DFT results

SevenNet-0 (machine-learned potential) gives Mo3Ni2Pt (Cmmm, orthorhombic) (remark: doubtful: it relaxed to a cell whose proportions differ from the given one's by over 8%; without LO-TO splitting) a highest zone-center phonon frequency of 230 cm⁻¹.

OFR2 gives Ta3Ti2W3 (Immm, orthorhombic) (under uniaxial strain of -0.8% in the [001] direction) a density of states within about 0.2 eV of the Fermi level of 1.071 states/eV per atom.

hybrid DFT (HSE06) predicts that HgPbSeTe (P3m1, trigonal) (at the lattice parameters of CdHgSeTe) has a theoretical smallest direct gap of 0.612 eV.

DFT-PBEsol predicts that Au6Pt5 (Immm, orthorhombic) has a volume of 16.8 Å³ per atom.

DFT (r2SCAN) gives CaYB2S6 (R-3) (at 2 GPa) a change in volume of -3.815 %.

DFT-PBEsol gives AgSe2Sm (R-3m, rhombohedral) a density of 7.422 g/cm³, a mean distance to the nearest neighbour of 2.853 Å, a lattice constant a of 4.247 Å, a lattice constant c of 17.89 Å and a mean distance from the Ag site to its 6 nearest neighbours of 2.836 Å.

DFT-PBEsol gives Hg2SeTe2Zn (P3m1, trigonal) a formation energy of -0.22 eV per atom.

SOGGA gives AgTi2Zr2 (Cmmm, orthorhombic) a density of states within about 0.2 eV of the Fermi level of 1.072 states/eV per atom.

DFT (r2SCAN) predicts that Cd4La3Pd4 (Immm, orthorhombic) has a density of 8.440 g/cm³, a mean distance to the nearest neighbour of 2.855 Å, a lattice constant a of 4.208 Å, a lattice constant b of 8.044 Å, a lattice constant c of 15.02 Å and a mean distance from the Cd site to its 10 nearest neighbours of 3.091 Å.

rMS-RPBEl predicts that InO4V (I4_1/a, tetragonal) (+3% shear, axes [100] and [001]) (remark: doubtful) has a hole mass (harmonic mean over directions) of 1.850 m_e.

BEEF-vdW gives Co2CrGa2Ir2Zn (P4mm, tetragonal) a formation energy of -0.22 eV per atom.

PET-OMat-S (machine-learned potential) gives CuPd7 (Fmmm, orthorhombic) a shear modulus (Hill average) of 37.64 GPa, a Young's modulus (Hill average) of 104.5 GPa, a Poisson's ratio (Hill average) of 0.388, a longitudinal speed of sound in a polycrystal of 4.269 km/s, a transverse speed of sound in a polycrystal of 1.829 km/s and an elastic Debye temperature of 250.0 K.

rMS-RPBEl gives Cd3Te4Zn (Pm-3m, cubic) a density of states within about 0.2 eV of the Fermi level of 0.557 states/eV per atom.

DFT (r2SCAN) predicts that CdZn3S3Se (Cm) (on the lattice of MgZn3S3Se) has an elastic Debye temperature of 288.0 K.

DFT (r2SCAN) predicts that Al2N5Sc3 (I-4m2, tetragonal) has a hole mass (harmonic mean over directions) of 1.841 m_e.

mTASK gives an atomically thin sheet of Bi2Ge2Se5 an electron affinity of 4.11 eV.

DFT (r2SCAN) predicts that an atomically thin sheet of S2W (under an in-plane biaxial strain of -1%) has an energy relative to the unstrained cell of 3.700 meV/atom and a mean in-plane stress, positive in tension of -1.990 N/m.

TM gives B4BaNb (P6/mmm, hexagonal) a volume of 11.6 Å³ per atom.

DFT (r2SCAN) predicts that CoNiPt4 (P4/nmm, tetragonal) (+4.5% shear, axes [110] and [001]) has a net magnetic moment of 0.73 μB per atom.

hybrid DFT (HSE06) gives Pb2Hg2SSe3 (R3m) a theoretical smallest direct gap of 1.042 eV.

PET-OMat-S (machine-learned potential) gives IrPd3 (Pm-3m, cubic) a lowest optical phonon at the zone centre (negative if imaginary) of 124.7 cm⁻¹.

DFT (r2SCAN) gives Ag2Pd3 (P4/mmm, tetragonal) (+1% (001) biaxial strain) a volume of 15.9 Å³ per atom.

DFT (r2SCAN) predicts that MgPt2Ta (Fm-3m, cubic) has a volume of 16.3 Å³ per atom.

HISS predicts that C10H8N2S2 (P2_1/c, monoclinic) (pressure: 1 GPa) has a mean electron effective mass of 1.28 electron masses.

hybrid DFT (HSE06) gives BInN2 (R3m, rhombohedral) a theoretical smallest direct gap of 2.051 eV and a hole mass (harmonic mean over directions) of 0.441 m_e.

WC gives CoNi2Pd (P4/mmm) (+2% biaxial strain in the (001) plane, other dimensions held) a net magnetic moment of 0.86 μB per atom.

DFT (r2SCAN) predicts that CuO6SrTe (P-31c, trigonal) has a lattice constant a of 5.101 Å, a lattice constant c of 10.82 Å, a density of 5.101 g/cm³, a mean distance to the nearest neighbour of 1.990 Å, a shortest distance from Te to its first shell of neighbours of 1.920 Å and a longest distance from Te to its first shell of neighbours of 1.920 Å.

mBEEF gives FeInPb (Ima2, orthorhombic) a density of states within about 0.2 eV of the Fermi level of 0.481 states/eV per atom, a spin polarisation near the Fermi level of -30.16 % and a largest spin moment on one atom of 2.652 μB.

MACE-MPA-0 (machine-learned potential) gives HfTiNb2Si4 (Pmmm) (remark: doubtful: the cell is unstable against strain in DFT) a bulk modulus of 149 GPa.

rev-vdW-DF2 gives Bi4Se3 (R-3m, rhombohedral) (at the lattice parameters of Sb4Se3) a density of states within about 0.4 eV of the Fermi level of 0.188 states/eV per atom.

PET-OMat-S (machine-learned potential) predicts that In6MoO12 (R-3, rhombohedral) has a lowest optical phonon at the zone centre (negative if imaginary) of 77.62 cm⁻¹.

hybrid DFT (HSE06) predicts that Zr3Ti3Ir2 (R32) has a density of states within about 0.2 eV of the Fermi level of 0.780 states/eV per atom.